r2SCAN gives LaTi2SnC in P4/mmm, tetragonal a formation energy of -0.4 eV atom⁻¹.